## A15 NiV3
DFT-PBEsol results
Poisson's ratio (Hill average): 0.295
longitudinal speed of sound in a polycrystal: 7.053 km/s
transverse speed of sound in a polycrystal: 3.803 km/s
elastic Debye temperature: 548.5 K